First-principles data

crystal, system, theory, remark, distance from the attacked Y to the leaving O [Å], distance from the attacked Y to the molecule's N [Å], distance from the molecule's N to the transferred H [Å], distance from the leaving O to the transferred H [Å]
amorphous phase of Y2O3, "reaction Y-O + NH3 → Y-NH2 + H-O of one molecule with one Y-O bond, product, typical 2.16 Å bond, attacked Y [6 O], leaving O [4 Y, 87°, 100° and 105° to the bond]", r2SCAN+rVV10, a learned potential made the glass; other bonds change too; the attacked bond doesn't fully break, 2.43, 2.39, 3.38, 0.98